Q: What does GGA-PBEsol give for the lead zirconium tin oxide Pb2ZrSnO6 (Cm, No. 8)?
A: The mean electron effective mass is 0.34 electron masses.

Task: estimate the r²SCAN result for Mg5S2Se3 (I-4m2, No. 119).
Answer: mean electron effective mass 0.25 electron masses

Task: estimate the GGA-PBEsol result for Be12Ta (I4/mmm) (+3% biaxial strain in the (100) plane) (remark: doubtful).
Answer: energy relative to the unstrained cell 16.63 meV/atom

Task: estimate the Tersoff (force field) result for GeSi2 (Cm, No. 8) (-0.75% uniaxial strain along [001]).
Answer: volume 20.8 Å³ per atom

Task: estimate the GFN1-xTB (tight binding) result for the gallium aluminum phosphide GaAlP2 (P3m1, No. 156) (at 2 GPa).
Answer: volume 21.3 Å³ per atom

Q: What does PET-OMat-S (machine-learned potential) give for the rubidium palladium bromide Rb2PdBr4 (P4/mmm, No. 123)?
A: The bulk modulus is 9 GPa.

Task: estimate the GGA-PBE result for Zn4P2S (P4/mmm, No. 123) (on the lattice of Zn4As2S) (remark: doubtful).
Answer: density of states within about 0.2 eV of the Fermi level 0.322 states/eV per atom

Q: What does PET-OMat-S (machine-learned potential) give for the tantalum tungsten molybdenum phosphide TaWMoP3 (Amm2, No. 38)?
A: The shear modulus (Hill average) is 130.6 GPa, the Young's modulus (Hill average) is 324.4 GPa, the Poisson's ratio (Hill average) is 0.242, the longitudinal speed of sound in a polycrystal is 6.130 km/s, the transverse speed of sound in a polycrystal is 3.578 km/s and the elastic Debye temperature is 478.9 K.

Q: What does GGA-PBE give for an isolated sheet of tantalum sulfide TaS2 (remark: without LO-TO splitting)?
A: The highest zone-center phonon frequency is 366 cm⁻¹.

Q: What does GGA-PBE give for a sheet of Bi4SeTe5?
A: The hole mass (harmonic mean over directions) is 0.689 m_e.

Task: estimate the GGA-PBE result for the hafnium niobium oxide Hf3NbO8 (P2/m, No. 10) (remark: doubtful).
Answer: formation energy -3.16 eV per atom

Task: estimate the GGA-PBE result for intermetallic HfRh3 (Pm-3m, No. 221) (remark: doubtful: it includes the strain energy of another functional's geometry).
Answer: formation energy -0.72 eV per atom